We ran HSE on the (1 0 0) surface of S₂Sc₂Se (space group Immm) (3.7 Å film) and found that its CBM depth below vacuum is 3.79 eV. We ran r2SCAN+rVV10 on the (010) surface of Sr2Sc2O5 (space group C2/m) (6.2 Å film) and found that its CBM depth below vacuum is 1.07 eV. When the (101̄1) surface of BaBiBrCa (space group R3̄m) (13.5 Å film) is calculated with GGA-PBEsol, the CBM depth below vacuum is 2.02 eV. We ran MS-PBEl on the (1 0 0) surface of Cu₂O₂S₂Sr₂Zn (space group I4/mmm) (4.0 Å film) and found that its CBM depth below vacuum is 1.62 eV. When the (0 1 0) surface of Br₃CsIn (space group P1̄) (7.5 Å film) is calculated with DFT-LDA, the CBM depth below vacuum is 3.13 eV. We ran r2SCAN+D3(BJ)-ATM on the (0 1 0) surface of Te₃TiZr (space group P2₁/m) (3.8 Å film) and found that its CBM depth below vacuum is 4.71 eV. When the (112̄0) surface of LaO₃Sc (space group P6̄m2) (17.8 Å film) is calculated with HSE, the CBM depth below vacuum is 3.83 eV. We ran r2SCAN+rVV10 on a 2D sheet of S₂Sn (space group R3̄m) (2 layers) and found that its CBM depth below vacuum is 5.24 eV. When S2Sn (P-3m1) is measured, the electron affinity is 4.2 eV. We ran HSE on the (11-20) surface of CaZnAsH (space group R-3m) (8.2 Å film) and found that its CBM depth below vacuum is 2.50 eV. We ran HLE17 on a 2D sheet of MoSSe (space group Pmma) (1 layer) and found that its CBM depth below vacuum is 5.48 eV. We ran N12 on the (112̄0) surface of ordered Sc₀.₅In₀.₅N (space group P3m1) (3.6 Å film) and found that its CBM depth below vacuum is 2.79 eV. We ran HSEsol+SOC on the (0 0 1) surface of BiFO₃S (space group P2₁/m) (12.9 Å film) and found that its CBM depth below vacuum is 4.27 eV.